compound  case  method  force on SiCl at 10.03 fs (positive back toward the surface) [eV/Å]  force on SiCl at 21 fs (positive back toward the surface) [eV/Å]  force on SiCl at 35.45 fs (positive back toward the surface) [eV/Å]  force on SiCl at 53.68 fs (positive back toward the surface) [eV/Å]  force on SiCl at 72.28 fs (positive back toward the surface) [eV/Å]  force on SiCl at 94.2 fs (positive back toward the surface) [eV/Å]
Si0.5Ge0.5(100)-(2×1), with one Cl on each dimer atom  recoil ejection of SiCl from the surface, kick along the outward normal to the group SiCl as a whole, which has 2 Si-Si and 1 Si-Ge bonds to the surface and whose Si lies 2.10 Å below the highest atom, 1.22 nm² cell at 0 K, one trajectory after a recoil of 8.721 eV  r²SCAN molecular dynamics  3.30  4.47  3.26  1.41  1.11  0.72